First-principles data

formula  functional  remark  result
CuAu3(100) (Pm-3m)/BiOF(001) (P4/nmm) interface  r2SCAN+rVV10  this method failed a lab check: work of separation  work of separation 0.730 J/m²
Sn(100) (I41/amd)/Mo3B2(100) (P4/mbm) interface  r2SCAN+rVV10  -  work of separation 3.38 J/m²; shortest distance across 2.70 Å; contact potential 0.310 eV
Na(110) (Im-3m)/Co2MnSn(110) (Fm-3m) interface  r2SCAN+rVV10  -  work of separation 1.19 J/m²; shortest distance across 2.85 Å; contact potential -1.59 eV
K3OI(110) (Pm-3m) with a Cu2O(110) (Pn-3m) overlayer  r2SCAN+rVV10 with HSE06 band edges  -  valence offset (film less substrate) -0.0624 eV; conduction offset (film less substrate) -0.465 eV